Simulation summary

cesium lanthanum bismuth sulfide Cs2LaBiS4 in P2/m, monoclinic | r²SCAN+rVV10 | nearest neighbours (Bi–S): 2.86 Å | nearest neighbours (La–S): 2.90 Å | nearest neighbours (Cs–S): 3.47 Å
platinum cadmium antimonide Pt5CdSb in P4/mmm, tetragonal | r2SCAN meta-GGA | unscreened plasma energy of free electrons: 4.89 eV | least unscreened plasma energy over polarisations: 4.80 eV | plasmonic quality −ε1/ε2 at 633 nm: 0.38 | sunlight absorbed by an opaque piece: 33 % | daylight through a 10 nm film: 17 % | width of hyperbolic range: 0.00 eV
Ba4CrAs4 in P42/nmc | r²SCAN+rVV10 | electron density of states mass: 2.2 m_e | effective density of conduction states at 300 K: 8e+19 per cm³ | distance to the next conduction band of its spin: 0.00 eV | hole mass: 2.1 m_e | hole density of states mass: 3.0 m_e | effective density of valence states at 300 K: 1.3e+20 per cm³
MnFeSe4 in P2/m | r²SCAN+rVV10 | magnetisation: 0.30 T | spin polarisation at Fermi level: 68 %
intermetallic CaRh4In in F-43m, cubic | r2SCAN meta-GGA | colour CIELAB (L*): 86 | colour CIELAB (a*): 1 | colour CIELAB (b*): 2 | colour CIELAB (C*): 3
B4LiNaO7 in Fdd2, orthorhombic | r2SCAN meta-GGA | mean Bader charge (Na): 0.90 e | mean Bader charge (Li): 0.91 e | mean Bader charge (B): 2.43 e | mean Bader charge (O): -1.64 e
tin fluoride SnF4 in I4_1/a, tetragonal, 119Sn Mössbauer spectroscopy | r2SCAN meta-GGA | isomer shift against CaSnO3 or SnO2 (Sn): -0.37 mm/s | quadrupole splitting (Sn): -0.31 mm/s | field gradient Vzz (Sn): 3.72 ×10²¹ V/m² | field gradient's asymmetry (Sn): 0.00
In3GaO6 in Cmc21 | r2SCAN meta-GGA | density: 6.99 g/cm³
CsAg3SeS in P3m1 | r²SCAN+rVV10 | nearest neighbours (Ag–S): 2.39 Å | nearest neighbours (Ag–Se): 2.49 Å | nearest neighbours (Cs–S): 3.62 Å
lanthanum tin germanide La6SnGe2 in Immm, orthorhombic | r2SCAN meta-GGA | sizes of spin moments (with spin-orbit coupling, La): 0.17 μB | net spin moment (with spin-orbit coupling): 2.35 μB per formula unit
Y2Cu2Sn in Immm | r2SCAN meta-GGA | mean Bader charge (Y): 1.57 e | mean Bader charge (Cu): -1.03 e | mean Bader charge (Sn): -1.06 e
intermetallic ZrTi6Mo2 in P-3m1, trigonal | r2SCAN meta-GGA | permittivity at 633 nm (ε1): -4.1 | permittivity at 633 nm (ε2): 18
intermetallic Y2PtAuGa4 in Amm2, orthorhombic | r2SCAN meta-GGA | interband ε2 (0.5 eV): 29 | interband ε2 (0.75 eV): 28 | interband ε2 (1 eV): 21 | interband ε2 (1.25 eV): 29 | interband ε2 (1.5 eV): 33 | interband ε2 (2 eV): 23
manganese vanadium oxide MnVO4 in Pc, monoclinic | r²SCAN+U | electron mass (along b): 1.1 m_e | electron mass (at 6° from [101]): 1.5 m_e | electron mass (at 3° from [10−1]): 5.2 m_e
intermetallic ScFe2In in Pmma, orthorhombic | r2SCAN meta-GGA | mean Bader basin volume (Sc): 12.4 Å³ | mean Bader basin volume (Fe): 14.7 Å³ | mean Bader basin volume (In): 26.8 Å³
NiPt6Cu in P4/mmm | r2SCAN meta-GGA | plasma frequency: 4.97 eV | rms Fermi velocity: 3.92 ×10⁵ m/s | resistivity times mean free path: 8.62 ×10⁻¹⁶ Ω m² | lowest plasma frequency: 4.81 eV | highest plasma frequency: 5.04 eV | resistivity times mean free path along best axis: 8.47 ×10⁻¹⁶ Ω m²